a single Mn adatom on Ag(111) under 3% of biaxial compression by r2SCAN+rVV10 => d_min(adatom–Ag) at the lowest-energy adsorption site 2.68 Å, height h at the preferred adsorption site, above the top atom of the clean surface 2.10 Å, net atomic charge from Bader analysis at the most stable site 0.56 e, absolute Hirshfeld spin moment of the adatom at its most stable site 5.07 μ_B, hcp−fcc hollow-site energy difference 0.009 eV